{"compound": "zinc blende ZnS", "system": "Zn-site Au, ground-state configuration in each charge state", "method": "HSE06", "remark": "the spin is unsure; not checked against measurements", "relaxation volume in charge state +1 with the Fermi level at the valence band maximum [Å³]": 7.5, "defect relaxation volume in charge state +1 at EF = E_CBM [Å³]": 17.6, "lowest (most negative or least positive) strain derivative of the formation energy among defect orientations, (001) biaxial tension, charge state +1, Fermi level at the valence band maximum [meV/%]": -63, "largest (most positive) strain derivative of the formation energy among defect orientations, (001) biaxial tension, charge state +1, Fermi level at the valence band maximum [meV/%]": -12, "minimum ∂E_form/∂ε over orientations, uniaxial tension along [110] with lateral relaxation, charge state +1, Fermi level at Ev [meV/%]": -61, "max ∂E_form/∂ε for [110] uniaxial stress, tension positive, maximum taken over orientations, charge state q = +1, εF = VBM [meV/%]": -3}
{"compound": "amorphous Ga-Zn oxide (Ga:Zn = 1:1)", "system": "O atom (bonded to 2 Ga and 1 Zn; 3.11 Å from the defect) at an O vacancy (charge +2; the missing O was bonded to 2 Ga and 1 Zn; nearest metals Ga at 3.0 Å, Zn at 3.0 Å, Ga at 3.0 Å, Ga at 3.0 Å and Ga at 3.7 Å)", "method": "LAK on r2SCAN geometries", "remark": "such values missed their lab check; a learned potential made the glass; includes a lasting rearrangement of the glass", "electric quadrupole coupling constant C_Q of the O-17 nucleus [MHz]": 4.67}
{"compound": "the reaction CH3OH* → CH3O* + H* on Mo(321) precovered with 3.0 (CH3)3CN per nm²", "system": "1.67 nm² cell", "method": "harmonic transition-state theory on rev-vdW-DF2", "remark": "this method missed its lab check on clean surfaces' barriers; the layer has a lower arrangement that the search missed; the search may have missed a lower arrangement of the layer; any barrier to entering the layer is left out", "log10(reaction probability per collision from the gas) at 300 °C, site blocking by the layer ignored": 0.0}
{"compound": "sapphire (aluminum oxide)", "system": "complex formed by Al-site C and Al-site Ca, charge -1, spin 1/2, about C1 symmetry, nucleus: O with 3 Al at 1.78 to 1.85 Å, 2.48 Å from the atom with the most spin", "method": "DD-PBE0 on HSE06 geometries", "isotropic ¹⁷O hyperfine constant A_iso [MHz]": -16.0, "axial component of the ¹⁷O hyperfine tensor, (A∥ − A_iso)/2 [MHz]": -4.60, "oxygen-17 quadrupole coupling constant (QCC) [MHz]": 3.83, "atomic spin population (Voronoi partitioning) [electrons]": 0.028}
{"compound": "adsorbate-free Ti(0001)", "system": "surface Ti atom (bonded to 2 H and 9 Ti, and to 2 C of the adsorbate; 0.5 Å above the adsorbate-free surface's top heavy atom) beside reacted SiMe3(NHSiMe3) (split into C6H12NSi2 (on Ti) and 7 × H (on Ti)), at a coverage of 0.84/nm²", "method": "RPBE ΔSCF on r2SCAN+rVV10 geometries", "remark": "its lab check passed, but had no case like this; other products may be lower", "binding energy of the Ti 2p3/2 photoemission line (zero at the Fermi level, calibrated using one measured line) [eV]": 454.06, "Ti 2p3/2 binding energy shift relative to the substrate peak [eV]": 0.32}
{"compound": "gaseous Al(OEt)3", "system": "name: triethoxoaluminium", "method": "G0W0@ωB97X-D3(BJ)//ωB97X-D3(BJ)", "ionization energy of occupied level 1, counted from the highest, degenerate levels grouped [eV]": 10.5}
{"compound": "amorphous indium gallium zinc oxide with an atomic ratio of In:Ga:Zn = 1:3:6", "system": "H atom (neighbours Ga at 1.69 Å (which has 3 O), Ga at 1.70 Å (3 O); nearest O at 2.70 and 2.78 Å) at an O vacancy holding two H (charge +2; as one H on metal and a hydroxyl; the missing O was bonded to 2 Ga and 1 Zn; nearest metals Ga at 1.8 Å, Ga at 1.9 Å, Zn at 2.6 Å, Zn at 3.2 Å and Ga at 3.4 Å)", "method": "HSE06 on r2SCAN geometries", "remark": "such values missed their lab check, which had only other elements; a learned potential made the glass", "²H QCC (C_Q) [MHz]": 0.078, "asymmetry parameter η of the electric field gradient tensor": 0.34}
{"compound": "rhombohedral Bi2Te3", "space_group": "R-3m", "system": "K on Bi's site", "method": "DD-RSH-CAM", "distance between K and its nearest neighbor Te in the -2 charge state [Å]": 3.33, "off-center displacement of K (charge state -2) [Å]": 0.03}
{"compound": "zinc oxide", "system": "complex formed by O-site N and interstitial Li, charge +1, spin 1/2, about Cs symmetry, nucleus: Zn with 3 O at 1.91 to 2.08 Å, 1 N at 1.96 Å and 1 Li at 2.38 Å, 1.96 Å from the atom with the most spin, mean of 2 alike", "method": "r2SCAN on HSE06 geometries", "remark": "the isotropic part lacks core polarization", "isotropic hyperfine coupling constant of ⁶⁷Zn [MHz]": -23.2, "b(⁶⁷Zn) (hyperfine convention A∥ = a + 2b) [MHz]": -1.94}
{"compound": "HfN", "space_group": "Fm-3m", "system": "Mg on Hf's site at the coherent twin boundary through the cations on (111)", "method": "RPBE on r2SCAN geometries", "remark": "not checked against measurements", "segregation energy at the site closest to the fault plane (negative = bound) [eV]": 0.947, "segregation energy at the lowest-energy site near the fault (negative = bound) [eV]": -0.025}
{"compound": "amorphous In-Zn oxide (In:Zn = 1:5)", "system": "O atom (bonded to 4 Zn; 3.83 Å from the defect) at interstitial H (charge -1; as a hydroxyl; nearest metals Zn at 2.4 Å, Zn at 2.5 Å, Zn at 2.7 Å, Zn at 2.8 Å and In at 2.8 Å)", "method": "HSE06 on r2SCAN geometries", "remark": "such values missed their lab check; a learned potential made the glass; it may ionize in a larger cell; metals trap two of the electrons, and in HSE06 such forms are almost never as stable as charge +1; includes a lasting rearrangement of the glass", "electric quadrupole coupling constant C_Q of the O-17 nucleus [MHz]": 3.22}
{"compound": "Rh(111)/Pca2_1-Hf0.5Zr0.5O2(111)/Rh(111) junction in short circuit", "system": "6 cation planes thick, ordered alloy, fcc Rh strained to fit the film, abrupt single-domain model, polarization counted from cubic fluorite, with 1/2 O removed and 1/2 N added for each outermost cation at its top interface, polarized away from the top interface", "method": "TASK on r2SCAN+rVV10 geometries", "remark": "the same calculation in HSE06 missed its lab check", "Φn (P pointing away from the interface) [eV]": 2.22, "electron barrier height for polarization directed toward the interface [eV]": 2.58, "φBp at the interface where P points from the electrode into the film [eV]": 3.10, "Φp (P pointing toward the interface) [eV]": 2.74}
{"compound": "Lu-substituted Pbca ZrO2 (antipolar orthorhombic), Lu/(all cations) = 6.25%, compensating O vacancy site fraction = 1.56%", "system": "polar-phase (001) in-plane lattice, ε∥ = +2%, this phase in its lowest-energy epitaxial orientation, single quasirandom Zr30Lu2O63 supercell", "method": "HSE06 on r2SCAN+rVV10 geometries", "remark": "not checked against measurements", "HOMO offset relative to the polar Pca2_1 film, with levels aligned at the anions [eV]": -0.08, "conduction band edge relative to that of the polar Pca21 film, with levels aligned at the anions [eV]": 0.03}
{"compound": "Ga2O3 with an amorphous structure", "system": "O atom (bonded to 3 Ga at 1.88 to 1.92 Å), defect-free quenched configuration #7", "method": "r2SCAN with semicore states", "remark": "such values missed their lab check; a learned potential made the glass", "electric quadrupole coupling constant C_Q of the O-17 nucleus [MHz]": 6.42}
{"compound": "amorphous indium gallium zinc oxide with an atomic ratio of In:Ga:Zn = 2:1:3", "system": "O atom (of a hydroxyl; neighbours Zn at 1.99 Å (which has 4 O), Zn at 2.02 Å (4 O), Zn at 2.02 Å (3 O); H at 1.001 Å; 1.0 Å from the defect) at interstitial H (charge -1; as a hydroxyl; nearest metals Zn at 2.1 Å, Zn at 2.3 Å, Zn at 2.4 Å, In at 2.5 Å and In at 2.7 Å)", "method": "HSE06 on r2SCAN geometries", "remark": "such values missed their lab check; a learned potential made the glass; the structure isn't a minimum in HSE06; metals trap two of the electrons, and in HSE06 such forms are almost never as stable as charge +1; includes a lasting rearrangement of the glass", "electric quadrupole coupling constant C_Q of the O-17 nucleus [MHz]": -4.01, "asymmetry parameter η of the electric field gradient tensor": 0.25}
{"compound": "gallium arsenide", "system": "Ga-site W, charge +1, spin 1, about Td symmetry, nucleus: Ga with 4 As at 2.45 to 2.49 Å, 4.04 Å from the atom with the most spin, mean of 12 alike", "method": "DD-PBE0 on HSE06 geometries", "atomic spin population (Voronoi partitioning) [electrons]": 0.023}
{"compound": "HZO", "space_group": "#7", "system": "complex formed by Hf-site Sc and an O vacancy, alloy with ordered site occupancies, energetically preferred defect structure taken separately for each charge", "method": "r2SCAN", "remark": "not checked against measurements", "relaxation volume in charge state 0 [Å³]": -0.3}
{"compound": "the reaction CoCp(CO)2* → CoCp(CO)* + CO* on Co/Si-terminated CoSi2(110)", "method": "rev-vdW-DF2", "remark": "this method missed its lab check; it probably has a faster way to split", "activation barrier relative to the adsorbed reactant [eV]": 0.38, "transition-state level on the energy profile, with the gas-phase reactant as zero [eV]": -1.43}
{"compound": "adsorbate-free Ir(111)", "system": "band of the symmetric C-H stretch of CH2 bonded to C and Ir (mixed with the antisymmetric C-H stretch of CH3 bonded to C; one mode per cell) at the reacting site after the step ZnEt2 → ZnEt* + Et*, simulation cell of 1.0 nm²", "method": "PBEsol", "remark": "not checked against measurements; the product may have lower forms", "absolute IR intensity A per cell (E-field perpendicular to the surface) [km/mol]": 1.4}
{"compound": "aqueous conversion of [In(C3H4N2)2(OH)(H2O)3]²⁺ (octahedral, singlet, ligand bound by 2 ring N, protonated at ring N ×2) to [In(C3H4N2)2(OH)(H2O)2]²⁺ (trigonal bipyramidal, singlet, ligand bound by 2 ring N, protonated at ring N ×2)", "system": "balanced by liquid water; ligand, in any protonation state: imidazole", "method": "ωB97M-V/SMD//B3LYP-D4 with no outer waters", "remark": "not checked against measurements", "change in standard Gibbs free energy at 25 °C [kJ/mol]": 15.0}
{"compound": "amorphous In-Ga-Zn oxide (In:Ga:Zn = 2:1:1)", "system": "O atom (bonded to 2 In, 1 Ga and 1 Zn; 3.30 Å from the defect) at two interstitial H from a split H2 (charge 0; as one H on metal and a hydroxyl; the metals nearest to either H are In at 1.7 Å, Zn at 2.5 Å, Ga at 2.6 Å, In at 2.6 Å and Ga at 3.0 Å)", "method": "HSE06 on r2SCAN geometries", "remark": "such values missed their lab check; a learned potential made the glass; the structure isn't a minimum in HSE06", "electric quadrupole coupling constant C_Q of the O-17 nucleus [MHz]": -1.09}
{"compound": "adsorbed Al(CH3CH(CH2)CH3)2Cp on the aluminum-terminated (100) face of NiAl", "method": "detailed balance with unit sticking on r2SCAN+rVV10//rev-vdW-DF2", "remark": "the same calculation in rev-vdW-DF2 missed its lab check on binding energies; a bond is so stretched that an adsorbate may be little more than its pieces; an adsorbate's ring lies on the surface, and has nearly left its metal", "log10 of the rate constant for desorption in s⁻¹ at 200 °C": -12.4, "log10 of the rate constant for desorption in s⁻¹ at 300 °C": -6.6, "log10 of the rate constant for desorption in s⁻¹ at 400 °C": -2.6}
{"compound": "In2O3 with an amorphous structure", "system": "O atom (bonded to 3 In; 3.06 Å from the defect) at an O vacancy (charge 0; the missing O was bonded to 4 In; nearest metals In at 1.9 Å, In at 2.1 Å, In at 2.3 Å, In at 2.8 Å and In at 3.9 Å)", "method": "r2SCAN", "remark": "such values missed their lab check; a learned potential made the glass; the structure isn't a minimum in HSE06; it may ionize in a larger cell", "electric quadrupole coupling constant C_Q of the O-17 nucleus [MHz]": 3.98, "asymmetry parameter η of the electric field gradient tensor": 0.48}
{"compound": "reactant complex of the gas-phase protolysis Hf(N(CH3)2)4 + CH3CH(CH3)OH → Hf(CH3CH(CH3)O)(N(CH3)2)3 + HN(CH3)2", "system": "singlet state", "method": "PBE0-D3(BJ)//ωB97X-D3(BJ)", "remark": "not checked against measurements", "relative enthalpy at 298 K (vs. separated reactants) [kJ/mol]": -46.2}